crystal; space group; system; functional; remark; result
AlInZnS4(11-20); R3m; 9.9 Å thick layer; HSE06; -; computed bandgap energy 2.29 eV
β-InSe; -; neutral In vacancy, Se-rich case, periodic cell with 32 atoms; r2SCAN+D4; doubtful: it includes the strain energy of another functional's geometry; formation energy E_f 1.56 eV
SrCd; Pm-3m; Zr substituting for Sr, 6.25% Zr; PBE; -; average DOS within approximately ±0.4 eV of the Fermi level 0.766 states/eV per atom
Cs3BrI2; Cmmm; -; MACE-MPA-0 (machine-learned potential); without LO-TO splitting; ω_max(Γ) 72 cm^-1
Pt2GeSi; Pmma; neutral Ge vacancy, 32-atom supercell; r²SCAN; -; average DOS within approximately ±0.4 eV of the Fermi level 0.187 states/eV per atom
MoSeTe; P-3m1; ultrathin sheet, thickness of 2 layers; r²SCAN; -; ionization potential (IP) 5.67 eV
Bi2Sb2Se3S3; -; sheet; HSE06@PBE; -; E_vac − E_CBM 5.03 eV
InLiRbCsCl6; F-43m; Cd-for-In substitution, 1-in-4 replacement; PBEsol; -; "lattice parameter a 10.17 Å; average nearest-neighbor distance at the 6-coordinate dopant site 2.611 Å; volume change per atom 0.286 %"
MoTaSe4; Cm; ultrathin sheet, thickness of 2 layers; PBE+D3(BJ); -; workfunction 5.42 eV
Zn3Mg2S5; Cm; neutral S vacancy (site 2 of 5), 30-atom supercell; PBEsol; -; "average outward movement of the atoms coordinating the defect site -0.251 Å; displacement d_max of the most displaced host atom 0.266 Å"
Al3MgB8; P6/mmm; Pb-for-Mg substitution, 1-in-4 replacement; PET-MAD-S 1.6 (machine-learned potential); -; substitutional energy 4.24 eV
SnGeS4; -; ultrathin sheet; SCAN; -; ionization potential (IP) 6.77 eV
ScNbSe2Te2; Pmn21; sheet, 2 layers; optB88-vdW; -; computed bandgap energy 0.00 eV
pyrite-type SiP2; Pa-3; neutral Si vacancy, P-rich case, periodic cell with 24 atoms; PBE; doubtful: it includes the strain energy of another functional's geometry; formation energy E_f 2.54 eV
cubic CsO4Cl(110); -; 8.6 Å thick layer; PBE; -; smallest interatomic separation 1.460 Å
CoMnV2Sb2; R3m; -; PET-OMat-S (machine-learned potential); -; "Voigt–Reuss–Hill shear modulus 60.48 GPa; VRH Young's modulus 155.2 GPa; single-crystal elastic constant C11 195.8 GPa; single-crystal elastic constant C12 76.73 GPa; single-crystal elastic constant C13 84.66 GPa; single-crystal elastic constant C33 187.4 GPa"
InCuSSe; R3m; Pb-for-In substitution, 1-in-7 replacement; LDA; doubtful: it includes the strain energy of another functional's geometry; substitutional energy 1.05 eV
AgGa2Ta; Fmmm; -; LDA; -; cell volume per atom 15.9 Å³ per atom
WMoS6; P4cc; -; LDA; -; computed bandgap energy 0.86 eV
Ni2YGe2(100); I4/mmm; 6.1 Å thick layer; PBE; -; workfunction 4.15 eV
CuSe2(010); Pnnm; 12.2 Å thick layer; PBEsol; -; surface formation energy 0.28 J/m²
ZrHfO4; P2_1/m; neutral native Hf interstitial, 24-atom supercell; PBE; -; displacement d_max of the most displaced host atom 2.506 Å
GaInNSb(11-20); R3m; 3.9 Å thick layer; LDA; -; ionization potential (IP) 5.26 eV
Zn2SSe; P-4m2; neutral Zn vacancy, in-plane strain: -0.8% biaxial, plane: (001), cell size: 32 atoms, μi = μi(pure element); PBEsol; -; formation energy E_f 3.42 eV
W2S3Se; Pm; -; PBE+D3(BJ); -; "lattice parameter a 5.516 Å; unit-cell parameter b 3.189 Å; lattice constant c 12.40 Å; ρ_calc 8.347 g/cm^3; nearest-neighbor distance averaged over all atoms 2.427 Å; angle between the a and c axes of the conventional cell 97.98 °"
SnGeSSe; Pm; -; rVV10; -; average spacing between adjacent layers 5.677 Å
t-SnBaF4; -; ultrathin sheet, thickness of 2 layers; PBE+D3(BJ); doubtful; average spacing between adjacent layers 10.86 Å
NiCoGeSi; Pmm2; -; PET-OMat-S (machine-learned potential); doubtful: it relaxed to a cell whose proportions differ from the given one's by over 8%; "Voigt–Reuss–Hill shear modulus 43.53 GPa; VRH Young's modulus 120.0 GPa; VRH Poisson's ratio 0.378; polycrystalline P-wave velocity 5.484 km/s; isotropic aggregate VS 2.427 km/s; Debye temperature from elastic constants 353.6 K"
SnCoMn(11-20); P6_3/mmc; 8.6 Å thick layer; SevenNet-0 (machine-learned potential); -; surface formation energy 0.98 J/m²
YS; -; (001) surface slab, approx. thickness 11 Å, La instead of the outermost Y; LDA; -; workfunction 2.34 eV
ZnCdMgO3(11-20); P3m1; 9.4 Å thick layer; SevenNet-0 (machine-learned potential); -; surface formation energy 1.21 J/m²
NiSi2; -; (111) film, about 9 Å thick, with Pt for the outermost Si; PBEsol; -; average DOS within approximately ±0.2 eV of the Fermi level 0.441 states/eV per atom